short-circuited Pt(111)/wurtzite Al0.67Sc0.33N(0001)/Pt(111) capacitor, 8 cation planes thick, ordered alloy with zigzag chains of the rarer cation, fcc Pt strained to fit the film, abrupt single-domain model, with 1/3 N removed for each outermost cation at its top interface, polarized toward the top interface by r2SCAN+rVV10 (remark: not checked against measurements) -> film-center-to-bulk ratio of out-of-plane polarization 91 %
gas-phase dissociative ionization e⁻ + AcOMe → CH3CO + OCH3⁺ (rearranged) + 2 e⁻, parent molecule: methyl acetate by CCSD(T)//ωB97X-D3(BJ) -> reaction threshold energy from thermochemistry at 0 K 11.41 eV
amorphous oxide of In and Zn in the atomic ratio 1:5, H atom (neighbours Zn at 1.72 Å (which has 3 O), Zn at 1.91 Å (4 O); nearest O at 2.48 and 2.59 Å) at interstitial H (charge -1; as H on metal; nearest metals Zn at 1.7 Å, Zn at 1.9 Å, Zn at 2.3 Å, Zn at 2.6 Å and Zn at 3.1 Å) by LAK on r2SCAN geometries (remark: such values missed their lab check, which had only other elements; a learned potential made the glass; usually not the lowest form at this charge) -> ²H NMR quadrupolar coupling parameter C_Q 0.050 MHz, asymmetry parameter of the nuclear quadrupole interaction 0.12
gas-phase reaction Hf(OMe)3(OSiMe3) → Hf(OMe)3 + OSiMe3 by a collision-limit estimate on CCSD(T)//PBE0-D3(BJ) (remark: not checked against measurements) -> upper bound on log10(k∞/s⁻¹) at 200 °C -42.8, upper bound on log10(k∞/s⁻¹) at 300 °C -31.6, upper bound on log10(k∞/s⁻¹) at 400 °C -23.6
B2 IrAl (Pm-3m), r2SCAN structure by r2SCAN + SOC + Boltzmann transport with a constant mean free path (remark: not checked against measurements) -> Δρ_⊥/ρ_0 (orbital, averaged over three axes, Bλ = 100 T·nm) 1.2 %, Δρ_⊥/ρ_0 (orbital, averaged over three axes, Bλ = 1000 T·nm) 41 %, orbital Δρ/ρ (B ∥ I, three-axis average, Bℓ = 100 T nm) 0.32 %, orbital Δρ/ρ (B ∥ I, three-axis average, Bℓ = 1000 T nm) 5.1 %
O vacancy in amorphous In–Zn–O with a cation ratio In:Zn of 1:2, independent structural model 1 with 156 atoms by DD-PBE0 (remark: a learned potential made the glass; not checked against measurements) -> percolation barrier for migration, referenced to the deepest site, charge +2 1.30 eV
(001) face of bare monoclinic WO3, ordered monolayer of the sulfonic acid C4H10O3S (R-SO3H → RSO3* + H*, R = butyl, H* on a surface anion), coverage 1.84 molecules nm⁻², 1 per surface cell by r2SCAN+rVV10 on rev-vdW-DF2 geometries (remark: this kind of calculation missed its lab check; such changes were mostly too negative; protons moved, so the layer isn't quite the equation's product) -> coating-induced work function change Δφ from the vacuum level shift under flat-band conditions -0.87 eV
the Si vacancy on Si-terminated C49 TiSi2(021), ideal cut by DFT-r2SCAN (remark: not checked against measurements; another, rearranged cut of this plane is lower; this ideal face wouldn't be stable in equilibrium) -> attempt frequency ν_0 (Vineyard) across [100] 6.7 THz, magnitude of the imaginary frequency at the saddle point, across [100] 2.7 THz